Computed values

At the optB88-vdW//r2SCAN+rVV10 level, the reaction Si(NCO)4 → Si(NCO)3* + NCO* at a full inhibitor layer of butanethiol (bound by BuSH → C4H9S* + ½ H2; 5.9 per nm²), less one molecule per cell, on clean Mo(110) (1.54 nm² supercell) (remark: not checked against measurements; the inhibitors move aside, over an unknown barrier) shows an energy of the adsorbed products relative to the separated reactants of -0.89 eV.
At the rev-vdW-DF2//r2SCAN+rVV10 level, the reaction Mo(PhEt)(PhEt·H)* + H2 → MoH(PhEt)* + PhEt·H2 on amorphous Al$_2$O$_3$ with 7.2 OH per nm² after the reaction O-H* + Mo(PhEt)2 → O-Mo(PhEt)(PhEt·H)* (2.22 nm² supercell) (remark: not checked against measurements; one patch of a glass that a learned potential made; the slab has a lower form) shows an energy of the adsorbed products relative to the separated reactants of 0.63 eV, an overall energy change of reaction from isolated reactants to isolated products of 1.81 eV and a desorption energy of the gaseous by-product of 1.18 eV.
At the r2SCAN+rVV10 level, the reaction [C6H6O3P]* + Ru(tmm)(CO)3 → [C6H6O3P]Ru(tmm)(CO)2* + CO (Ru(tmm)(CO)3 = tricarbonyl(trimethylenemethane)ruthenium) at a full inhibitor layer of phenylphosphonic acid (bound by PhPO3H2 → PC6H6O3* + ½ H2; 1.9 per nm²) on bare Ru(0001) (1.57 nm² cell) (remark: not checked against measurements) shows an energy of the adsorbed products relative to the separated reactants of 0.60 eV and an overall energy change of reaction from isolated reactants to isolated products of 0.96 eV.
According to optB88-vdW//r2SCAN+rVV10, the reaction Ru(tmm)(CO)3 → Ru(tmm)(CO)2* + CO (Ru(tmm)(CO)3 = tricarbonyl(trimethylenemethane)ruthenium) at a full inhibitor layer of ethanol (bound by EtOH + OH* → C2H5O* + H2O; 4.5 per nm²) on hydroxylated monoclinic ZrO2(-111), with 4.5 bridging OH per nm² (1.33 nm² cell) (remark: not checked against measurements; other bonds change too) has an energy of the adsorbed products relative to the separated reactants of 2.41 eV and an overall energy change of reaction from isolated reactants to isolated products of 1.58 eV.
According to rev-vdW-DF2//r2SCAN+rVV10, the reaction Si3H8 → SiH(SiH3)2* + H* on bare Si$_{0.5}$Ge$_{0.5}$(100) slab whose surface dimers are buckled with p(2×2) periodicity (1.22 nm² supercell) (remark: not checked against measurements; one random arrangement of the alloy) has an energy of the adsorbed products relative to the separated reactants of -2.10 eV.
At the r2SCAN+rVV10 level, the reaction Mo(CO)6 → Mo(CO)5* + CO on bare amorphous HfO2 (1.19 nm² cell) (remark: not checked against measurements; one patch of a glass that a learned potential made) shows an energy of the adsorbed products relative to the separated reactants of -0.90 eV and an overall energy change of reaction from isolated reactants to isolated products of -0.63 eV.
According to r2SCAN+rVV10, the reaction Si(OH)(OtBu)3 → Si(OtBu)3* + OH* (Si(OH)(OtBu)3 = tris(tert-butoxy)(hydroxy)silane) at a full inhibitor layer of aniline (bound by aniline → C6H6N* + ½ H2; 2.7 per nm²), less one molecule per cell, on clean W(110) (1.48 nm² supercell) (remark: not checked against measurements) has an energy of the adsorbed products relative to the separated reactants of -0.03 eV.
According to optB88-vdW//r2SCAN+rVV10, the reaction Mo(NtBu)2(NMe2)* + H2 → MoH(NtBu)(NHtBu)(NMe2)* on amorphous MoO3 with 4.1 OH per nm² (a model of molybdenum's native oxide), carrying the product of O-H* + Mo(NtBu)2(NMe2)2 → O-Mo(NtBu)2(NMe2)* + HNMe2 (1.46 nm² supercell) (remark: not checked against measurements; one patch of a glass that a learned potential made) has an energy of the adsorbed products relative to the separated reactants of -0.35 eV.
At the rev-vdW-DF2//r2SCAN+rVV10 level, the reaction SiMe2Cl2 → SiC2H6Cl* + Cl* (SiMe2Cl2 = dichlorodimethylsilane) on clean Cu(111) (0.88 nm² supercell) (remark: not checked against measurements) shows an energy of the adsorbed products relative to the separated reactants of -0.73 eV.
According to optB88-vdW//r2SCAN+rVV10, the reaction N-H* + HfCp(NMe2)3 → N-Hf(NMe2)3* + CpH (HfCp(NMe2)3 = (cyclopentadienyl)tris(dimethylamido)hafnium) on a-Si$_3$N$_4$ slab terminated by NH$_2$ (4.3 nm⁻²) and NH (4.3 nm⁻²) (1.16 nm² supercell) (remark: not checked against measurements; its edge-sharing tetrahedra may be unusually reactive; one patch of a glass that a learned potential made; the slab has a lower form) has an energy of the adsorbed products relative to the separated reactants of -0.89 eV, an overall energy change of reaction from isolated reactants to isolated products of -0.34 eV and a desorption energy of the gaseous by-product of 0.55 eV.
According to RPBE//r2SCAN+rVV10, the reaction C2H3O2* + H2 → AcOH + H* at a full inhibitor layer of acetic acid (bound by AcOH → C2H3O2* + ½ H2; 5.2 per nm²) on pristine cubic TaN(100), distorted (1.54 nm² supercell) (remark: r2SCAN+rVV10 missed its lab check on layers' densities and losses; the ideal slab's distortion is peculiar to this cell) has an energy of the adsorbed products relative to the separated reactants of 1.15 eV.
According to rev-vdW-DF2//r2SCAN+rVV10, the reaction Ru(EtCp)2 → Ru(EtCp)* + EtCp* (with further changes of bonds; Ru(EtCp)2 = bis(ethylcyclopentadienyl)ruthenium) on Ge(100) (2×1) reconstructed surface with every dimer atom capped by one H (1.28 nm² supercell) (remark: not checked against measurements; other bonds change too) has a ΔE$_{rxn}$ (separated reactants → adsorbed products, surface annealed) of 0.34 eV.
At the optB88-vdW//r2SCAN+rVV10 level, the reaction [C4H9S]* + InMe3 → Me* + [C4H9S]InMe2 (InMe3 = trimethylindium) at a full inhibitor layer of butanethiol (bound by BuSH → C4H9S* + ½ H2; 5.6 per nm²) on bare (100) face of TiN (1.78 nm² supercell) (remark: not checked against measurements; in the adsorbed product the ligand only bridges to the surface; other bonds change too; the reference layer relaxed to a lower form) shows an energy of the adsorbed products relative to the separated reactants of 1.14 eV.
According to rev-vdW-DF2//r2SCAN+rVV10, the reaction O-H* + Ru(tmm)(CO)3 → O-Ru(CO)3(tmm·H)* (Ru(tmm)(CO)3 = tricarbonyl(trimethylenemethane)ruthenium) on Si(100)-(2×1), with one OH and one H on each dimer, and every OH on the same side of the row (1.18 nm² cell) (remark: not checked against measurements) has an energy of the adsorbed products relative to the separated reactants of -0.48 eV.
According to HSE06-D3(BJ)//r2SCAN+rVV10, the reaction [C2H6N]* + Ru(tmm)(CO)3 → [C2H6N]Ru(tmm)(CO)2* + CO (Ru(tmm)(CO)3 = tricarbonyl(trimethylenemethane)ruthenium) at a full inhibitor layer of (dimethylamino)trimethylsilane (bound by SiMe3(NMe2) → SiC3H9* + C2H6N*; 0.7 per nm²) on SiO$_2$ (amorphous, dried, strained exposed Si, 1.4 free OH/nm²) (1.45 nm² supercell) (remark: not checked against measurements; one patch of a glass that a learned potential made; the slab has a lower form) has an energy of the adsorbed products relative to the separated reactants of 1.18 eV and an overall energy change of reaction from isolated reactants to isolated products of 1.37 eV.
According to optB88-vdW//r2SCAN+rVV10, the reaction Ru(EtCp)2 → C14H17Ru* + H* (by C-H scission; Ru(EtCp)2 = bis(ethylcyclopentadienyl)ruthenium) at a full inhibitor layer of acetic acid (bound by AcOH + OH* → C2H3O2* + H2O; 3.8 per nm²), less one molecule per cell, on OH-terminated disordered RuO$_2$ layer on Ru(0001) at 3.8 OH/nm², modelling native ruthenium oxide (1.57 nm² supercell) (remark: not checked against measurements; its electronic state is in doubt; one patch of a glass that a learned potential made; the reference layer relaxed to a lower form) has an energy of the adsorbed products relative to the separated reactants of -0.26 eV.
At the rev-vdW-DF2//r2SCAN+rVV10 level, the reaction O-H* + Hf(NEtMe)4 → O-Hf(NEtMe)3* + HNEtMe (Hf(NEtMe)4 = tetrakis(ethylmethylamido)hafnium) on wurtzite ZnO(0001) surface hydroxylated with 5.6 OH/nm² at bridging sites (1.08 nm² supercell) (remark: not checked against measurements; other bonds change too; the polar slab has an unscreened field) shows an energy of the adsorbed products relative to the separated reactants of -2.88 eV, an overall energy change of reaction from isolated reactants to isolated products of -2.51 eV and a desorption energy of the gaseous by-product of 0.38 eV.
According to optB88-vdW//r2SCAN+rVV10, the reaction Mo(CO)2(NO)* + H2 → Mo(CO)(NO)(H2)* + CO on amorphous WO3 with 4.1 OH per nm² (a model of tungsten's native oxide), carrying the product of O-H* + Mo(MeCp)(CO)2(NO) → O-Mo(CO)2(NO)* + MeCpH (1.46 nm² supercell) (remark: not checked against measurements; one patch of a glass that a learned potential made; the precursor's own reaction is doubtful) has an energy of the adsorbed products relative to the separated reactants of 1.08 eV, an overall energy change of reaction from isolated reactants to isolated products of 1.30 eV and a desorption energy of the gaseous by-product of 0.22 eV.
At the rev-vdW-DF2//r2SCAN+rVV10 level, the reaction Si-H* + HfCp(NMe2)3 → Si-Hf(C5H5)(NMe2)2* + HNMe2 (HfCp(NMe2)3 = (cyclopentadienyl)tris(dimethylamido)hafnium) on SiC (4H polytype, (0001) surface, one H bound to each top Si) (0.98 nm² supercell) (remark: not checked against measurements; on the hexagonally stacked one of this polytype's two terraces) shows an overall energy change of reaction from isolated reactants to isolated products of 0.87 eV.
According to rev-vdW-DF2//r2SCAN+rVV10, the reaction [C4H7O]* + MoO2Cl2 → Cl* + [C4H7O]MoO2Cl* at a full inhibitor layer of butanal (bound by butanal → C4H7O* + ½ H2; 5.4 per nm²), less one molecule per cell, on clean Pt(111) (1.67 nm² supercell) (remark: not checked against measurements; the reference layer relaxed to a lower form) has an energy of the adsorbed products relative to the separated reactants of 0.27 eV.
According to RPBE//r2SCAN+rVV10, the reaction Mo(cht)(CO)3 → Mo(cht)(CO)2* + CO* (Mo(cht)(CO)3 = tricarbonyl(cycloheptatriene)molybdenum) on clean Co(0001) (0.84 nm² supercell) (remark: not checked against measurements) has a ΔE$_{rxn}$ (separated reactants → adsorbed products, surface annealed) of -0.80 eV.